First-principles data

Task: estimate the rVV10 result for a two-dimensional (2D) nanosheet of diphosphorus trisulfide [Pmn21] (number of layers: 1).
Answer: cleaving energy 0.25 J/m²

Q: What does rVV10 give for a two-dimensional (2D) nanosheet of uranyl difluoride [R-3m] (number of layers: 1)?
A: The cleaving energy is 0.24 J/m².

Task: estimate the r2SCAN+D3(BJ) result for a two-dimensional (2D) nanosheet of In2Sb4Te9 [Cm] (2-layer stack).
Answer: cleaving energy 0.36 J/m²

Q: What does r2SCAN+rVV10 give for a two-dimensional (2D) nanosheet of Mg2NiBr6 [C2/m] (2-layer stack)?
A: The cleaving energy is 0.21 J/m².

Task: estimate the rVV10 result for a two-dimensional (2D) nanosheet of Na2UI6 [R-3] (2-layer stack) (remark: doubtful: the reference from which the result counts may be unsound).
Answer: cleaving energy 0.17 J/m²

Q: What does r2SCAN+rVV10 give for a two-dimensional (2D) nanosheet of AgP2BiSe6 [R-3] (number of layers: 1)?
A: The cleaving energy is 0.26 J/m².

Q: What does PBEsol+D3(BJ)+SOC give for a two-dimensional (2D) nanosheet of WSTe [R3m] (2-layer stack)?
A: The cleaving energy is 1.08 J/m².

Q: What does HSE06+D3 give for a sheet of TiS2 [P63mc] (2 layers)?
A: The cleaving energy is 0.29 J/m².